Computed values

Al6Re (Cmcm), 0.2 at.% excess Al by r2SCAN + dilute-defect thermodynamics (remark: this method missed its lab check on diffusion in compounds; a lower path may exist; may not be converged with the cell's size) → effective activation energy of Re vacancy diffusion along the c axis at 300 °C (formation + migration) 4.33 eV